Calculated properties

RPBE//rev-vdW-DF2 predicts that adsorbed SiCl2I on Si-terminated Mo3Si(110) (remark: the same calculation in rev-vdW-DF2 missed its lab check) has an E_form using HCl, SiH4, HI and H2 gases as references of -2.67 eV.